Computed values

* low-density a-InGaZnO4 model with ρ = 5.53 g·cm⁻³, Zn atom (bonded to 4 O; to 5 O without the defect; 3.35 Å from the defect) at interstitial H (charge -1; as a hydroxyl; nearest metals Ga at 2.2 Å, Zn at 2.4 Å, In at 2.7 Å, Ga at 2.8 Å and Zn at 2.9 Å): LAK on r2SCAN geometries (remark: such values missed their lab check; a learned potential made the glass; metals trap two of the electrons, and in HSE06 such forms are almost never as stable as charge +1; includes a lasting rearrangement of the glass) ⁶⁷Zn NQCC (C_Q) 12.9 MHz